First-principles data

With PBE0-D3(BJ), we obtain for gaseous LaBr (remark: a ground state's spin is unsure) a La-Br bond length (central atom to ligand) of 2.670 Å, a central La atomic charge from intrinsic atomic orbitals of 0.29 e and an atoms-in-molecules (AIM) charge of the central La atom of 0.68 e.